First-principles data

Within DFT-PBEsol, Co6BSn2 [P-62m] is found to have a DOS within ~0.2 eV of EF of 1.303 states/eV per atom, a degree of spin polarisation around EF of -64.25 % and a largest single-site spin moment (m_max) of 1.115 μ_B. NbTi2SSe5 [P3m1] was studied in rev-vdW-DF2, where its DOS within ~0.2 eV of EF equals 0.460 states/eV per atom. Within rev-vdW-DF2, PbCdTe2 [Amm2] is found to have a DOS within ~0.2 eV of EF of 0.217 states/eV per atom. Within DFT-r2SCAN, inverse Heusler Mn2CoGe [F-43m] ((001) in-plane biaxial strain of -2.25%, no out-of-plane cell relaxation) (remark: doubtful: the run may have ended in a false, metastable or unconverged electronic or spin state) is found to have a DOS within ~0.2 eV of EF of 0.690 states/eV per atom, an average vF of 3.350 10⁵ m/s, a degree of spin polarisation around EF of -45.17 %, a largest single-site spin moment (m_max) of 3.685 μ_B, a local orbital moment on the most magnetic species of 0.013 μ_B and a strain energy of 11.69 meV/atom. Within mTASK, La2Ag3AlSn4 [P-4m2] is found to have a DOS within ~0.2 eV of EF of 0.154 states/eV per atom. beta-Hf was studied in DFT-r2SCAN, where its DOS within ~0.2 eV of EF equals 1.840 states/eV per atom and its average vF equals 3.961 10⁵ m/s. Within WC, NbSn2S2Se4 [P3m1] (under biaxial strain of +2.4% in the (0001) plane) is found to have a DOS within ~0.2 eV of EF of 0.533 states/eV per atom. IrCo5Ag2 [Amm2] was studied in DFT-r2SCAN, where its DOS within ~0.2 eV of EF equals 0.694 states/eV per atom, its degree of spin polarisation around EF equals -63.90 % and its largest single-site spin moment (m_max) equals 2.105 μ_B. Sn6SiC [P3m1] was studied in DFT (LDA), where its DOS within ~0.2 eV of EF equals 0.224 states/eV per atom. Within DFT (LDA), Li3SbS4 [I4/mmm] (at 1.5 gigapascals) (remark: doubtful: the average over energy may be far from the value at the Fermi level itself, and can even change the other way) is found to have a DOS within ~0.2 eV of EF of 0.545 states/eV per atom. Within r2SCAN+rVV10, Co5Ni [Cmmm] (+1.6% uniaxial strain along [100], other dimensions held) is found to have a DOS within ~0.2 eV of EF of 0.872 states/eV per atom, a degree of spin polarisation around EF of -70.32 %, a largest single-site spin moment (m_max) of 1.974 μ_B, a strain energy of 2.293 meV/atom and a uniaxial stress (tension positive) of 4.403 GPa. Within DFT-HSE06, BaAgBr6 [C2/m] is found to have a DOS within ~0.2 eV of EF of 0.216 states/eV per atom.